Simulation summary

## Si (space group P4_2/mnm)
SCC-DFTB (tight binding) results
energy relative to the P43212 phase: -127.6 meV atom⁻¹